{"formula": "Mo4RuAlN2", "sg": "P-6m2", "case": "on the lattice of Ti4RuAlN2", "xc": "TM", "density of states within about 0.2 eV of the Fermi energy [states/eV per atom]": 0.881}